First-principles data

- Si2N2O in Cmc21, Ti on Si's site, charge -2, spin 1, about C1 symmetry, nucleus: Si with 3 N at 1.64 to 1.76 Å and 1 O at 1.65 Å, 2.98 Å from the atom with the most spin, mean of 2 alike: DD-PBE0 on HSE06 geometries (remark: this charge is never the stable one; the ground state is unsure; the isotropic part lacks core polarization) isotropic ²⁹Si hyperfine coupling a -12.0 MHz, axial ²⁹Si hyperfine coupling b (A∥ = a + 2b) 0.51 MHz
- clean (100) face of silicon with p(2×2)-ordered buckled dimers, gain peak (mostly the symmetric C-H stretch of CH3 bonded to C) in the infrared difference spectrum (after less before, reacting groups only, field normal to the surface, 20 cm-1 line width) of the step Hf(NEtMe)4 → Hf(NEtMe)3* + NEtMe*, 1.2 nm² surface cell: r2SCAN+rVV10 (remark: the product may have lower forms) harmonic wavenumber 3010 cm-1
- dissociation of adsorbed CH₂NH into CH₂N* and H* on Si-terminated NbSi₂(10-12): harmonic transition-state theory on optB88-vdW//rev-vdW-DF2 (remark: the same calculation in rev-vdW-DF2 missed its lab check on barriers; the surface itself rearranges) log10 of the forward rate constant in s⁻¹ (200 °C) 5.9, log10 of the forward rate constant in s⁻¹ (300 °C) 7.2, log10 of the forward rate constant in s⁻¹ (400 °C) 8.1, log10 of the backward rate constant in s⁻¹ (300 °C, per site at unit coverages) 1.8, log10 of the reaction probability per collision from the gas (300 °C) 0.0
- reaction COH* → CO* + H* on Ru/Si-terminated CsCl-type RuSi(110): rev-vdW-DF2 O-H distance in the transition state (breaking bond) 1.14 Å, magnitude of the transition state's imaginary frequency (rigid slab) 800 cm-1, net Bader charge on the adsorbate in the transition state -0.10 e, zero-point correction to the forward barrier -0.16 eV